PBEsol run on O1 Si1 Sr3 [Imma, No. 74], (100)-plane biaxial strain: +0.5% finished: strain energy = 0.420 meV atom⁻¹, ⟨σ∥⟩ (tension positive) = 0.577 GPa
PBEsol run on Cd1 Ga4 S1 Sb4 [R3m, No. 160], uniaxially strained by +0.8% along [11-20] finished: strain energy = 0.342 meV atom⁻¹, tension-positive uniaxial stress = 0.590 GPa
BEEF-vdW run on In6GaAs6Sb [R3m], +3.6% biaxial strain in the (0001) plane finished: strain energy = 20.96 meV atom⁻¹, ⟨σ∥⟩ (tension positive) = 2.894 GPa
PET-MAD-S 1.6 (machine-learned potential) run on Hf10Ga6N [P-31m], +2.25% shear strain between [11-20] and [1-100] finished: strain energy = 2.345 meV atom⁻¹, shear component of the stress tensor = 1.860 GPa
SevenNet-0 (machine-learned potential) run on F6 Pt1 Sr1 [Fm-3m, No. 225], (001)-plane biaxial strain: +1.5% finished: strain energy = 3.963 meV atom⁻¹, ⟨σ∥⟩ (tension positive) = 1.903 GPa
PBEsol run on Hf3 Y4 [I4/mmm, No. 139], (001)-plane biaxial strain: +3%, cell clamped out of plane finished: strain energy = 17.93 meV atom⁻¹, ⟨σ∥⟩ (tension positive) = 3.434 GPa
EAM (force field) run on Ag1 Au8 [I4/mmm, No. 139], uniaxially strained by -1% along [110] finished: strain energy = 0.362 meV atom⁻¹, tension-positive uniaxial stress = -0.620 GPa
MACE-MPA-0 (machine-learned potential) run on C15 ZrCo2 [Fd-3m, No. 227], (001)-plane biaxial strain: +1.5% finished: strain energy = 3.112 meV atom⁻¹, ⟨σ∥⟩ (tension positive) = 2.299 GPa
LDA run on CuAu-type NiPt, (100)-plane biaxial strain: -1.2% (remark: doubtful) finished: strain energy = 4.824 meV atom⁻¹, ⟨σ∥⟩ (tension positive) = -4.895 GPa
SevenNet-0 (machine-learned potential) run on CaCu5-type YCo5, uniaxially strained by -1% along [11-20] finished: strain energy = 0.501 meV atom⁻¹, tension-positive uniaxial stress = -1.162 GPa
PET-OMAD-S (machine-learned potential) run on C1 N1 Ti1 Zr1 [R3m, No. 160], uniaxially strained by -0.8% along [1-100] finished: strain energy = 0.814 meV atom⁻¹, tension-positive uniaxial stress = -2.983 GPa
r²SCAN run on K2NiF4-type strontium orthostannate [I4/mmm, No. 139], uniaxially strained by -1% along [110] finished: strain energy = 0.857 meV atom⁻¹, tension-positive uniaxial stress = -1.673 GPa
PET-OMat-S (machine-learned potential) run on Ge2 Si7 Sn5 [R3m, No. 160], (10-10)-plane biaxial strain: -2.4% finished: strain energy = 12.13 meV atom⁻¹, ⟨σ∥⟩ (tension positive) = -3.145 GPa
PET-MAD-S 1.6 (machine-learned potential) run on Ga3 Pt5 [Pbam, No. 55], uniaxially strained by -2% along [001] finished: strain energy = 1.711 meV atom⁻¹, tension-positive uniaxial stress = -1.814 GPa
PBEsol run on Au4 Ba2 Ga1 Zn3 [P-4m2, No. 115], (001)-plane biaxial strain: +3% (remark: doubtful) finished: strain energy = 4.273 meV atom⁻¹
BEEF-vdW run on Mg2Hg6S5Se3 [P3m1], -1.2% biaxial strain in the (11-20) plane finished: strain energy = 1.449 meV atom⁻¹, ⟨σ∥⟩ (tension positive) = -0.689 GPa
r²SCAN run on Au3 Si1 Y2 [Pmm2, No. 25], (100)-plane biaxial strain: +1% (remark: doubtful) finished: strain energy = 3.510 meV atom⁻¹
r²SCAN run on La1 Na1 O6 Zr2 [R3, No. 146], uniaxially strained by -1.5% along [1-100] finished: strain energy = 1.981 meV atom⁻¹, tension-positive uniaxial stress = -3.010 GPa
PET-OMat-S (machine-learned potential) run on Cd1 Se1 Sn1 Te1, atomically thin sheet, biaxial in-plane strain ε = +2% finished: strain energy = 3.007 meV atom⁻¹, mean in-plane stress (σxx + σyy)/2 (negative in compression) = 0.599 N/m
PET-OMat-S (machine-learned potential) run on Au3Mg4 [I4/mmm], +2.4% biaxial strain in the (110) plane finished: strain energy = 8.556 meV atom⁻¹, ⟨σ∥⟩ (tension positive) = 2.854 GPa
r²SCAN+SOC run on Bi1 F1 Sr1 Zn1 [P4/nmm, No. 129], (001)-plane biaxial strain: +1.5% finished: strain energy = 2.583 meV atom⁻¹, ⟨σ∥⟩ (tension positive) = 1.184 GPa
PET-OMat-S (machine-learned potential) run on Ba1 In6 Mg2 Sr1 [C222, No. 21], (001)-plane biaxial strain: -4.5% finished: strain energy = 27.36 meV atom⁻¹, ⟨σ∥⟩ (tension positive) = -3.390 GPa
PET-OMAD-S (machine-learned potential) run on ordered WSi1.5Ge0.5 [Amm2, No. 38], uniaxially strained by +2.4% along [100] finished: strain energy = 9.544 meV atom⁻¹, tension-positive uniaxial stress = 9.066 GPa
GFN1-xTB (tight binding) run on δ′-dititanium nitride, (110)-plane biaxial strain: +1.5% finished: strain energy = 4.846 meV atom⁻¹, ⟨σ∥⟩ (tension positive) = 3.877 GPa
HSE06 run on iridium monosilicide [P2_1/c, No. 14], (001)-plane biaxial strain: +2.4% finished: strain energy = 18.60 meV atom⁻¹, ⟨σ∥⟩ (tension positive) = 8.831 GPa
SevenNet-0 (machine-learned potential) run on MgHg4S2Se3 [R3m], -2.25% biaxial strain in the (0001) plane finished: strain energy = 6.238 meV atom⁻¹, ⟨σ∥⟩ (tension positive) = -1.553 GPa
Stillinger-Weber (force field) run on Cd1 Se7 Zn6 [R3m, No. 160], (0001)-plane biaxial strain: -0.75% finished: strain energy = 0.985 meV atom⁻¹, ⟨σ∥⟩ (tension positive) = -0.889 GPa
EAM (force field) run on Ta2W4Mo [R-3m], +1.2% uniaxial strain along [0001] finished: strain energy = 2.294 meV atom⁻¹, tension-positive uniaxial stress = 3.704 GPa
EAM (force field) run on Co5 Fe2 Ni1 [I4/mmm, No. 139], uniaxially strained by -2% along [001] finished: strain energy = 0.578 meV atom⁻¹, tension-positive uniaxial stress = -0.824 GPa
LDA run on Al1 As1 Ga1 P1 [Pmm2, No. 25], (100)-plane biaxial strain: +2.25% finished: strain energy = 11.16 meV atom⁻¹, ⟨σ∥⟩ (tension positive) = 3.723 GPa
r²SCAN+D3(BJ) run on F14 N2 Pd1 [I4/m, No. 87], (001)-plane biaxial strain: +3% finished: strain energy = 0.723 meV atom⁻¹, ⟨σ∥⟩ (tension positive) = 0.679 GPa
rVV10 run on C5 Fe1 O5 [C2/c, No. 15], (100)-plane biaxial strain: +2.4% finished: strain energy = 0.995 meV atom⁻¹, ⟨σ∥⟩ (tension positive) = 0.408 GPa